First-principles data

At the DFT-PBE level, barium tin oxide [Cmmm] (under -1.2% of biaxial strain in the (110) plane) shows an a-axis length of 5.833 angstrom, a unit cell dimension b of 5.962 angstrom and a c lattice constant of 4.124 angstrom. At the MACE-MPA-0+D3(BJ) (machine-learned potential) level, CuPt-type AlInP2 shows an enthalpy of formation of -0.4 eV/atom. According to hybrid DFT (HSE06), a gallium substitutional on germanium (GaGe) (site 2 of 2) in Ge5SiN8 [I-4] (1 in 10) has a calculated largest energy gap near the Fermi level of 3.227 eV, a calculated energy separation between the highest filled and lowest empty states of 0.000 eV, a total magnetization of the cell of 1 Bohr magnetons and a maximum local spin moment of 0.165 Bohr magnetons. According to DFT-PBE, a (0001)-oriented surface of beta-tin(IV) nitride (8.7 Å film) has a ⟨d_NN⟩ of 2.031 angstrom, a z_max − z_min of the slab's atomic positions of 7.711 angstrom and a minimum nearest-neighbour distance of 1.973 angstrom.